Simulation summary

Crystal & Symmetry & Theory & Remark & Result & measured \\
\hline
CsK₂LaI₆ & R3 & SevenNet-0 (machine-learned potential) & - & elastic constant C44 2.34 GPa; highest Γ-point phonon frequency of the simulation cell 114.0 cm⁻¹; Poisson's ratio (Voigt–Reuss–Hill average) 0.402; longitudinal wave velocity of the polycrystalline aggregate 1.648 km/s; shear sound speed (polycrystalline) 0.667 km/s; θ_D from elastic constants 58.78 K & - \\
ordered Mg₀.₅Hg₀.₅S & I4₁/amd & MACE-MPA-0 (machine-learned potential) & - & elastic constant C44 25.39 GPa; Poisson's ratio (Voigt–Reuss–Hill average) 0.316; longitudinal wave velocity of the polycrystalline aggregate 4.044 km/s; shear sound speed (polycrystalline) 2.099 km/s; θ_D from elastic constants 255.3 K & - \\
RbPtO₆Cl & P312 & SevenNet-0 (machine-learned potential) & - & elastic constant C44 17.01 GPa; Poisson's ratio (Voigt–Reuss–Hill average) 0.318; longitudinal wave velocity of the polycrystalline aggregate 4.409 km/s; shear sound speed (polycrystalline) 2.280 km/s; θ_D from elastic constants 305.6 K & - \\
NaRuPb₂O₆ & R3 & MACE-MPA-0 (machine-learned potential) & - & elastic constant C44 20.95 GPa; Poisson's ratio (Voigt–Reuss–Hill average) 0.293; longitudinal wave velocity of the polycrystalline aggregate 3.326 km/s; shear sound speed (polycrystalline) 1.800 km/s; θ_D from elastic constants 245.2 K & - \\
Zr₂CSb & R3̄m & PET-OMat-S (machine-learned potential) & - & elastic constant C44 37.25 GPa; Poisson's ratio (Voigt–Reuss–Hill average) 0.354; longitudinal wave velocity of the polycrystalline aggregate 4.959 km/s; shear sound speed (polycrystalline) 2.360 km/s; θ_D from elastic constants 300.1 K & - \\
Ta₂Mo₅ & I4/mmm & PET-MAD-S 1.6 (machine-learned potential) & - & elastic constant C44 89.88 GPa; Poisson's ratio (Voigt–Reuss–Hill average) 0.270; longitudinal wave velocity of the polycrystalline aggregate 4.930 km/s; shear sound speed (polycrystalline) 2.769 km/s; θ_D from elastic constants 361.3 K & - \\
PbSn₄S₅ & R3̄m & PET-OMat-S (machine-learned potential) & - & elastic constant C44 42.74 GPa; Poisson's ratio (Voigt–Reuss–Hill average) 0.295; longitudinal wave velocity of the polycrystalline aggregate 3.986 km/s; shear sound speed (polycrystalline) 2.150 km/s; θ_D from elastic constants 243.1 K & - \\
Cd2InBiO6 & R3 & PBEsol & - & elastic constant C44 52.22 GPa; Poisson's ratio (Voigt–Reuss–Hill average) 0.331; longitudinal wave velocity of the polycrystalline aggregate 5.119 km/s; shear sound speed (polycrystalline) 2.576 km/s; θ_D from elastic constants 363.2 K & - \\
HfAsBi & P4/nmm & PET-MAD-S 1.6 (machine-learned potential) & - & elastic constant C44 0.32 GPa; Poisson's ratio (Voigt–Reuss–Hill average) 0.425 & - \\
CaReF6 & R-3 & SevenNet-0+D3(BJ) (machine-learned potential) & - & elastic constant C44 20.38 GPa; Poisson's ratio (Voigt–Reuss–Hill average) 0.097; longitudinal wave velocity of the polycrystalline aggregate 2.377 km/s; shear sound speed (polycrystalline) 1.588 km/s; θ_D from elastic constants 202.8 K & - \\
SrReF₆ & R3̄ & SevenNet-0+D3(BJ) (machine-learned potential) & doubtful: it relaxed to a cell whose proportions differ from the given one's by over 8% & elastic constant C44 13.93 GPa; Poisson's ratio (Voigt–Reuss–Hill average) 0.260; longitudinal wave velocity of the polycrystalline aggregate 2.149 km/s; shear sound speed (polycrystalline) 1.223 km/s; θ_D from elastic constants 156.4 K & - \\
HfVN₂ & I4₁/amd & SevenNet-0 (machine-learned potential) & not the ground state & elastic constant C44 38.71 GPa; Poisson's ratio (Voigt–Reuss–Hill average) 0.405; longitudinal wave velocity of the polycrystalline aggregate 5.882 km/s; shear sound speed (polycrystalline) 2.346 km/s; θ_D from elastic constants 361.3 K & - \\
Pb₄CdSTe₄ & R3m & PET-OMAD-S (machine-learned potential) & - & elastic constant C44 26.47 GPa; Poisson's ratio (Voigt–Reuss–Hill average) 0.330; longitudinal wave velocity of the polycrystalline aggregate 2.870 km/s; shear sound speed (polycrystalline) 1.446 km/s; θ_D from elastic constants 154.6 K & - \\
Li2SrTiO4 & I-42m & rigid-ion Morse (force field) & - & elastic constant C44 28.37 GPa; Poisson's ratio (Voigt–Reuss–Hill average) 0.310; longitudinal wave velocity of the polycrystalline aggregate 6.014 km/s; shear sound speed (polycrystalline) 3.156 km/s; θ_D from elastic constants 455.1 K & - \\
chalcopyrite AgAlSe2 & I-42d & r²SCAN & - & elastic constant C44 21.46 GPa; Poisson's ratio (Voigt–Reuss–Hill average) 0.365; longitudinal wave velocity of the polycrystalline aggregate 4.102 km/s; shear sound speed (polycrystalline) 1.893 km/s; θ_D from elastic constants 218.4 K & - \\
PtNi₂Si₄ & R3̄m & MACE-MPA-0 (machine-learned potential) & - & elastic constant C44 82.70 GPa; Poisson's ratio (Voigt–Reuss–Hill average) 0.338; longitudinal wave velocity of the polycrystalline aggregate 5.864 km/s; shear sound speed (polycrystalline) 2.901 km/s; θ_D from elastic constants 403.0 K & - \\
W₅Nb₃ & P4̄m2 & PBEsol & - & elastic constant C44 40.40 GPa; Poisson's ratio (Voigt–Reuss–Hill average) 0.369; longitudinal wave velocity of the polycrystalline aggregate 4.884 km/s; shear sound speed (polycrystalline) 2.227 km/s; θ_D from elastic constants 292.7 K & - \\
ZrAuLi & I4mm & PBEsol & - & elastic constant C44 35.99 GPa; Poisson's ratio (Voigt–Reuss–Hill average) 0.405 & - \\
MgFePt2 & P4/mmm & SevenNet-l3i5 (machine-learned potential) & doubtful: it relaxed to a cell whose proportions differ from the given one's by over 8% & elastic constant C44 65.73 GPa; Poisson's ratio (Voigt–Reuss–Hill average) 0.372; longitudinal wave velocity of the polycrystalline aggregate 4.587 km/s; shear sound speed (polycrystalline) 2.068 km/s; θ_D from elastic constants 285.6 K & - \\
IrNiCuAl3 & P4mm & PET-OMat-S (machine-learned potential) & - & elastic constant C44 106.5 GPa; Poisson's ratio (Voigt–Reuss–Hill average) 0.294; longitudinal wave velocity of the polycrystalline aggregate 5.581 km/s; shear sound speed (polycrystalline) 3.014 km/s; θ_D from elastic constants 425.8 K & - \\
TiCu₃In₂ & P4/mmm & MACE-MPA-0 (machine-learned potential) & - & elastic constant C44 30.86 GPa; Poisson's ratio (Voigt–Reuss–Hill average) 0.385; longitudinal wave velocity of the polycrystalline aggregate 3.716 km/s; shear sound speed (polycrystalline) 1.607 km/s; θ_D from elastic constants 213.2 K & - \\
TiAl (titanium monoaluminide) & P6̄m2 & PET-OMAD-S (machine-learned potential) & - & elastic constant C44 70.36 GPa; Poisson's ratio (Voigt–Reuss–Hill average) 0.242; longitudinal wave velocity of the polycrystalline aggregate 6.414 km/s; shear sound speed (polycrystalline) 3.741 km/s; θ_D from elastic constants 489.8 K & TiAl (γ, P4/mmm): Poisson's ratio 0.238 \\
HfPdZn₂ & F4̄3m & HSE06 & - & elastic constant C44 63.04 GPa; Poisson's ratio (Voigt–Reuss–Hill average) 0.388 & - \\
AgAlSiTe4 & I-4 & PET-OMAD-S (machine-learned potential) & - & elastic constant C44 27.06 GPa; Poisson's ratio (Voigt–Reuss–Hill average) 0.251; longitudinal wave velocity of the polycrystalline aggregate 3.286 km/s; shear sound speed (polycrystalline) 1.894 km/s; θ_D from elastic constants 202.4 K & - \\